DFT results

According to DFT (r2SCAN), the (01-1) surface of Cu2InAlSe3S (P1) (ending in Se over In, from the bulk band edges) has an EA of 4.47 eV.
According to DFT (r2SCAN), a (001)-oriented surface of orthorhombic YbAu (Pnma) (top layer YbAu, then YbAu) has an average surface stress (fxx + fyy)/2 (positive in tension) of 0.6 N/m.
According to DFT (r2SCAN), a (10-1)-oriented surface of monoclinic Li2SeO4·H2O (P21) (top layer H, then H, half a layer of O and LiO, from the bulk band edges) has an EA of 2.03 eV.
According to r2SCAN+rVV10 on a learned potential's paths, Cu vacancy diffusion in tetragonal Cu2InGaTe4 (I-42m) (ion charge: 1, path: the easiest) has a migration energy barrier of 1.04 eV.
According to hybrid DFT (HSE06), orthorhombic YAlTe3 (Ama2) has a calculated energy band gap of an isolated layer of 1.67 eV.
At the hybrid DFT (HSE06) level, Mg on Cu's site in CuBeGaSe3 (Cm) (remark: further charges may be stable) shows a transition level ε(1+/1-) measured from the VBM of 1.68 eV and a transition level ε(1+/1-) measured down from the CBM of 0.11 eV.
At the hybrid DFT (HSE06) level, the (110) surface of MgCd2ZnTe4 (I-4) (ending in Te over MgCd, from the bulk band edges) shows an EA of 3.69 eV.
At the r2SCAN with HSE06 band edges level, a N substitutional on C (NC) in hexagonal silicon carbide (P63mc) (Wyck. 2a, frac. coords. 0 0 0.3, most defect-favoring growth limit) (remark: further charges may be stable) shows a formation energy E_f of the defect with charge +1 for a Fermi level at the top of the valence band of -1.29 eV and a formation energy E_f of the defect with charge 0 for a Fermi level at the top of the valence band of 1.51 eV.
According to DFT (r2SCAN), the (100) surface of Sc2Rh5ZnB2 (P4/mbm) (ending in RhZn over Rh) has an E_vac − EF of 3.85 eV.
According to r2SCAN with HSE06 band edges, Si on As's site in Ag2VO2(AsO4) (P-1) (in the growth that favours it most) has a formation energy E_f of the defect with charge +1 for a Fermi level at the top of the valence band of 2.61 eV, a formation energy E_f of the defect with charge 0 for a Fermi level at the top of the valence band of 1.68 eV and a formation energy E_f of the defect with charge -1 for a Fermi level at the top of the valence band of 2.61 eV.
At the DFT (r2SCAN) level, a (101)-oriented surface of tetragonal Sr-122 (I4/mmm) (top layer half a layer of Sr, then Fe) shows an average surface stress (fxx + fyy)/2 (positive in tension) of 0.0 N/m.
At the r2SCAN with HSE06 band edges level, S on B's site in B2CS (I-42d) shows a transition level ε(2+/1+) measured from the VBM of 0.06 eV, a transition level ε(2+/1+) measured down from the CBM of 2.16 eV, a transition level ε(1+/0) measured from the VBM of 0.96 eV, a transition level ε(1+/0) measured down from the CBM of 1.26 eV, a transition level ε(0/1-) measured from the VBM of 1.84 eV and a transition level ε(0/1-) measured down from the CBM of 0.38 eV.